DFT results

Q: What does r2SCAN give for PrAlSi (space group I4_1md)?
A: The G-modulus is 64 GPa and the Young's modulus E is 153 GPa.

Task: estimate the PBE result for LuPtAuIn (space group F-43m).
Answer: G-modulus 24.9 GPa and Young's modulus E 69 GPa

Task: estimate the r2SCAN result for ScRuRhSb (space group F-43m).
Answer: G-modulus 60 GPa and Young's modulus E 161 GPa

Task: estimate the r2SCAN+rVV10 result for KMgP (space group P4/nmm).
Answer: G-modulus 22 GPa and Young's modulus E 56 GPa